Ga4In2PAs5 (Pmm2) by r2SCAN meta-GGA => electron effective mass m* 0.05 m_e
GaRbCs2F6 (R-3) by GGA-PBEsol => electron effective mass m* 0.45 m_e
AgCsSe (P4/nmm) by GGA-PBEsol => electron effective mass m* 0.16 m_e
SrSe3 (Pc) by rev-vdW-DF2 => electron effective mass m* 0.14 m_e
In2AlP2N (Cm) by HSE06 hybrid DFT => electron effective mass m* 0.12 m_e
ordered ZnCl1.5Br0.5 (Pmm2) by MGGAC => electron effective mass m* 0.40 m_e
CsLiCdO2 (P3m1) by MVS => electron effective mass m* 0.36 m_e
Mg2LaHgP3 (P63/mmc) by HSE06 hybrid DFT (remark: doubtful) => electron effective mass m* 0.54 m_e
GaAl4N5 (I-4) by r2SCAN meta-GGA (remark: doubtful) => electron effective mass m* 0.38 m_e
BiAs3S6 (P2_1/m) by rVV10 => electron effective mass m* 0.26 m_e
Bi2Se2ICl (Cm) by r2SCAN+D3(BJ)-ATM => electron effective mass m* 0.39 m_e
Zn2Hg2MgO5 (R3m) by HSE06 hybrid DFT => electron effective mass m* 0.17 m_e